formula; system; theory; remark; NQCC C_Q for ¹⁷O [MHz]
a-InGaZnO₄ at a low density of 5.24 g/cm³; "O atom (bonded to 2 In and 1 Ga; 2.79 Å from the defect) at an O vacancy holding two H (charge +2; as one H on metal and a hydroxyl; the missing O was bonded to 2 Ga and 2 Zn; nearest metals Ga at 1.8 Å, Ga at 1.9 Å, Zn at 2.6 Å, Zn at 3.4 Å and Zn at 3.6 Å)"; LAK on r2SCAN geometries; "such values missed their lab check; a learned potential made the glass; includes a lasting rearrangement of the glass"; 4.49